Calculated properties

Compound & Space group & Case & Method & Electronic DOS in a window of about ±0.4 eV centered on the Fermi energy [states/eV per atom] \\
\hline
Sr₃Ta₄O₁₂ & #204 & Ca(Sr), substituted fraction x = 1/6 & vdW-DF2 & 0.173 \\